According to DFT-r2SCAN, C3 Fe1 N3 Sr3 (space group P-3, no. 147) has an energy above the ground-state hull of 0.0 meV/atom, an E_coh of 5.37 eV per atom and a ρ of 3.71 g/cc. According to DFT-r2SCAN, samarium cobalt carbide (SmCoC2) (space group Amm2, no. 38) has an energy above the ground-state hull of 16 meV/atom. At the r2SCAN+rVV10 level, rubidium scandium neptunium sulfide (Rb2ScNpS4) (space group P2/m, no. 10) shows an energy above the ground-state hull of 21 meV/atom, an E_coh of 4.84 eV per atom and a ρ of 4.59 g/cc. At the DFT-r2SCAN level, barium tantalum nickel sulfide (BaTaNiS3) (space group P21/m, no. 11) shows an energy above the ground-state hull of 104 meV/atom, an E_coh of 5.29 eV per atom, a ρ of 6.70 g/cc and a ΔHf (incl. SOC) of -1.366 eV per atom. At the DFT-r2SCAN level, indium selenide (In5Se) (space group C2/m, no. 12) shows an energy above the ground-state hull of 74 meV/atom. At the r2SCAN+U level, Cl2 F3 Pu2 (space group C2/m, no. 12) shows an energy above the ground-state hull of 19 meV/atom. According to r2SCAN+U, lanthanum neptunium oxide (La3Np2O10) (space group P-1, no. 2) has an energy above the ground-state hull of 15 meV/atom. At the r2SCAN+rVV10 level, Ba7As3 (space group P63mc) shows an energy above the ground-state hull of 15 meV/atom. At the DFT-r2SCAN level, In5Sn2 (space group C2/m) shows an energy above the ground-state hull of 77 meV/atom. At the r2SCAN+U level, rubidium magnesium chromium fluoride (Rb2MgCrF6) (space group I4/mmm, no. 139) shows an energy above the ground-state hull of 24 meV/atom. According to DFT-r2SCAN, zirconium vanadium aluminum nitride (Zr2V4Al3N3) (space group C2/c, no. 15) has an energy above the ground-state hull of 4 meV/atom. According to r2SCAN+rVV10, cesium actinium neptunium telluride (Cs3AcNp2Te6) (space group C2/m, no. 12) has an energy above the ground-state hull of 6 meV/atom. At the r2SCAN+U+rVV10 level, V2OF7 (space group Pc) shows an energy above the ground-state hull of 26 meV/atom. At the DFT-r2SCAN level, Mn2FeIr intermetallic (space group I-4m2, no. 119) shows an energy above the ground-state hull of 61 meV/atom. According to DFT-r2SCAN, TiNbMn2 (space group P4/mmm) has an energy above the ground-state hull of 44 meV/atom. According to DFT-r2SCAN, Mg2PtIn8 intermetallic (space group P4/mmm, no. 123) has an energy above the ground-state hull of 70 meV/atom. According to r2SCAN+rVV10, strontium phosphide (Sr5P2) (space group C2/c, no. 15) has an energy above the ground-state hull of 64 meV/atom, an E_coh of 3.26 eV per atom, a density of states at the Fermi level of 0.011 per eV per atom and a γ_band of 0.21 mJ/(mol K²). According to r2SCAN+rVV10, barium rhodium phosphide (Ba6RhP2) (space group C2/m, no. 12) has an energy above the ground-state hull of 38 meV/atom, an E_coh of 3.67 eV per atom, a density of states at the Fermi level of 0.14 per eV per atom, a γ_band of 2.97 mJ/(mol K²) and a ρ of 3.90 g/cc. At the DFT-r2SCAN level, indium tantalum chloride (InTa6Cl18) (space group R-3, no. 148) shows an energy above the ground-state hull of 2 meV/atom, an E_coh of 4.46 eV per atom, a ρ of 4.88 g/cc and a ΔHf (incl. SOC) of -1.516 eV per atom. According to DFT-r2SCAN, Sc2Mn3Ru intermetallic (space group C2/m, no. 12) has an energy above the ground-state hull of 3 meV/atom. At the DFT-r2SCAN level, Ba3Zn3In2 intermetallic (space group Cmcm, no. 63) shows an energy above the ground-state hull of 62 meV/atom, a density of states at the Fermi level of 0.58 per eV per atom and a γ_band of 10.88 mJ/(mol K²). According to r2SCAN+rVV10, barium gallium nitride (Ba5Ga2N4) (space group Cmce, no. 64) has an energy above the ground-state hull of 73 meV/atom, an E_coh of 3.96 eV per atom, a density of states at the Fermi level of 0.10 per eV per atom, a γ_band of 2.5 mJ/(mol K²) and a ρ of 5.39 g/cc. According to DFT-r2SCAN, V2CuAl3 intermetallic (space group P63/mmc, no. 194) has an energy above the ground-state hull of 7 meV/atom. At the DFT-r2SCAN level, ScNb3Mn8 (space group Cm) shows an energy above the ground-state hull of 7 meV/atom. According to DFT-r2SCAN, Sm3Ga intermetallic (space group Pm-3m, no. 221) has an energy above the ground-state hull of 87 meV/atom. According to DFT-r2SCAN, V4GaAl intermetallic (space group P4/mmm, no. 123) has an energy above the ground-state hull of 65 meV/atom. At the DFT-r2SCAN level, Mg3Pd2Ga7 intermetallic (space group C2/c, no. 15) shows an energy above the ground-state hull of 3 meV/atom. At the DFT-r2SCAN level, Sc3HfZr4 intermetallic (space group Pmm2, no. 25) shows an energy above the ground-state hull of 75 meV/atom. At the DFT-r2SCAN level, ScAuZn (space group P-6m2) shows an energy above the ground-state hull of 37 meV/atom. At the r2SCAN+rVV10 level, lithium lead neptunium telluride (LiPb2NpTe4) (space group P2/m, no. 10) shows an energy above the ground-state hull of 44 meV/atom. According to r2SCAN+U, potassium copper nickel fluoride (K2CuNiF6) (space group P4/mbm, no. 127) has an energy above the ground-state hull of 2 meV/atom and a ρ of 4.00 g/cc. According to DFT-r2SCAN, lanthanum aluminum germanide (La2AlGe) (space group Amm2, no. 38) has an energy above the ground-state hull of 31 meV/atom, an E_coh of 4.58 eV per atom, a density of states at the Fermi level of 0.42 per eV per atom, a γ_band of 3.96 mJ/(mol K²) and a ρ of 5.57 g/cc.